[optB86b-vdW] Ca2Zn3Al (space group Cm), (010) surface, 8.9 Å film: work function = 3.7 eV
[r2SCAN] FeCo4Ni7 (space group P-1), (001) surface, 6.0 Å film: work function = 5.0 eV
[r2SCAN] Ag2Te3 (silver telluride) (space group Immm), (010)-oriented surface, 8.7 Å film: work function = 3.9 eV
[r2SCAN] TaPt intermetallic (space group P4/mmm), (101)-oriented surface, 13.8 Å film: work function = 4.9 eV
[r2SCAN] Ag2GeTe3 (space group Imm2), (010)-oriented surface, 13.1 Å film: work function = 5.0 eV
[r2SCAN] Sc2TeSe (space group P6_3/mmc), (11-20)-oriented surface, 7.8 Å film: work function = 3.4 eV
[LDA] YRhPO (space group P4/nmm), (100) surface, 7.8 Å film: work function = 4.3 eV
[LDA] MgMnP (magnesium manganese phosphide) (space group P4/nmm), (100)-oriented surface, 7.4 Å film: work function = 4.4 eV
[r2SCAN] Rh5Pd intermetallic (space group P4/mmm), (110)-oriented surface, 3.8 Å film: work function = 5.1 eV
[r2SCAN] Ag6ZnSn2 intermetallic (space group Immm), (110)-oriented surface, 11.4 Å film: work function = 4.5 eV
[LDA] Cu5Zn2Al (space group I4/mmm), (100) surface, 9.3 Å film: work function = 4.4 eV
[HSE06] BeGeSb2 (space group I-42d), (110)-oriented surface, 6.2 Å film (remark: doubtful: the run may have ended in a false, metastable or unconverged electronic or spin state): work function = 4.9 eV
[PBEsol] ScIrAl2 intermetallic, film, in (001) orientation,, about 14 Å thick (on the ordered crystal's own axes), with Tl for the outermost Al: work function = 4.0 eV
[LDA] RhPt2Bi4 intermetallic, film, in (001) orientation,, about 12 Å thick (on the ordered crystal's own axes), with Sb for the outermost Bi: work function = 4.8 eV
[r2SCAN] Ag4Zn2Ga5 intermetallic (space group C2/m), (100)-oriented surface, 9.5 Å film: work function = 4.3 eV
[HSE03] ScZrRuFe intermetallic (space group F-43m), (110)-oriented surface, 6.7 Å film: work function = 4.2 eV
[LDA] WCo2Al (space group P4/mmm), (110) surface, 3.8 Å film: work function = 4.8 eV
[TM] SrPt2InSb (strontium platinum indium antimonide) (space group P2_1/m), (010)-oriented surface, 4.5 Å film: work function = 3.2 eV
[r2SCAN] YPtAu2 intermetallic (space group I4/mmm), (100)-oriented surface, 6.1 Å film: work function = 4.5 eV
[PBEsol] Fe2Co4CGe2, (101) film, about 12 Å thick ({111} on the underlying cubic axes), with Rh for the outermost Co: work function = 4.7 eV
[PBEsol] Ru2PtCuAl2 intermetallic (space group P4/mmm), (110)-oriented surface, 6.4 Å film: work function = 4.9 eV
[r2SCAN] L12 Ni3Ge, (111)-oriented surface, 4.1 Å film: work function = 4.9 eV
[HSE06] Nb8Au intermetallic (space group I4/mmm), (100)-oriented surface, 4.8 Å film: work function = 3.6 eV
[HSE06] CoNi3Cu2 intermetallic (space group P-3m1), (0001)-oriented surface, 18.2 Å film (remark: doubtful): work function = 5.2 eV
[HISS+SOC] Ti2Pt2Pd intermetallic (space group P4/mbm), (100)-oriented surface, 14.6 Å film: work function = 4.4 eV
[PBEsol] HfTi2MoN4 (hafnium titanium molybdenum nitride) (space group P-3m1), (11-20)-oriented surface, 5.9 Å film (remark: doubtful: the cells may differ in a second way, such as a distortion that only some of them made, so their differences needn't come from the stated change): work function = 3.4 eV
[optPBE-vdW] WRu2Si (tungsten ruthenium silicide), film, in (110) orientation,, about 8 Å thick (on the ordered crystal's own axes), with Fe for the outermost Ru: work function = 4.7 eV
[r2SCAN] MoRu3Al2 (space group P4/mmm), (110) surface, 8.4 Å film: work function = 4.8 eV
[HSE06] HfZrGa2 intermetallic (space group I-4m2), (001)-oriented surface, 10.1 Å film: work function = 3.1 eV
[r²SCAN+D3(BJ)] PtV2Te6 (platinum vanadium telluride) (space group C2/m), free-standing 2D crystal, 2 layers: work function = 5.1 eV
[r2SCAN] Zr6C2O (space group Pnnm), (010)-oriented surface, 5.6 Å film: work function = 3.0 eV
[PBEsol] VAu3 intermetallic (space group P4/nmm), (100)-oriented surface, 6.2 Å film: work function = 4.8 eV